[PBE+D3(BJ)] Hf2P3I3 (space group Pm): average DOS within approximately ±0.2 eV of the Fermi level = 0.197 states/eV per atom
[PBEsol] TiPdSi2 (space group P21/m), 3 GPa: calculated Eg = 0.00 eV
[MACE-MPA-0+D3(BJ) (machine-learned potential)] Mg2GaAl3O8 (space group Cm): lowest q = 0 optical phonon frequency ν_opt (minus sign if imaginary) = 132.6 cm^-1
[LDA] PbCdS2 (space group R-3m): hole eff. mass (directional harmonic avg.) = 0.479 m0
[PBEsol] CuPTe2 (space group R-3m): V/N = 20.9 A^3/atom
[LDA] WMoS4 (space group P2/m): V/N = 16.6 A^3/atom
[PBE] ScGaBiAlO6 (space group R3): V/N = 11.3 A^3/atom
[MACE-MPA-0 (machine-learned potential)] Ru2CoPdSi8 (space group R3m): bulk modulus B = 156 GPa
[WC] Zn2SeTe (space group P3m1): calculated Eg = 0.32 eV; vs measured: ZnSe0.5Te0.5 (alloy, F-43m): band gap = 2.3 eV
[LDA] SrCaVO4 (space group I4mm), +4.5% [110]/[001] shear strain: net magnetization = 0.11 μB/atom
[PBEsol] Au3Se2 (space group P-421m): formation energy = 0.15 eV per atom
[WC] LiAlPtSn (space group F-43m): V/N = 16.2 A^3/atom
[PBEsol] Ga3AlP4 (space group Cm): V/N = 20.2 A^3/atom
[LAK] ReMoS2Te2 (space group P3m1) (remark: doubtful: it includes the strain energy of another functional's geometry): formation energy = -0.26 eV per atom
[PBE+U] MgFe3Ge2O8 (space group C2/m): formation energy = -1.99 eV per atom
[WC] tetrataenite (FeNi), 10 GPa: net magnetization = 1.57 μB/atom; vs measured: Fe0.5Ni0.5 (alloy, Fm-3m) at ambient pressure: saturation moment per atom = 1.56 μB (single crystal, 300 K, disordered, volume magnetization)